Formula & Space group & System & Method & Remark & Substitution energy E$_{sub}$ [eV] \\
\hline
Mg2Sc2Au3Zn & P-4m2 & Pb substituting for Mg, 1 in 8 & HSE06 hybrid DFT & doubtful: it includes the strain energy of another functional's geometry & 0.76 \\